Calculated properties

We ran HSE06 ΔSCF on r²SCAN+rVV10 geometries on a C atom (in C4H13N2OSn; bonded to 3 H and N; one of 4 alike) of the adsorbed product of the step O-Sn(NMe2)3* + H2O → O-Sn(NMe2)2(OH)* + HNMe2 (earlier: Sn(NMe2)4 binds at O-H and loses NMe2 as HNMe2) on α-cristobalite SiO2(101) with 4.9 single silanols per nm² (coverage 0.61 per nm²) (remark: its lab check passed, but had no case like this; the product may have lower forms) and found that its carbon 1s ionisation energy referred to the adsorbate-free surface's vacuum level after calibration against a single measured line is 291.26 eV.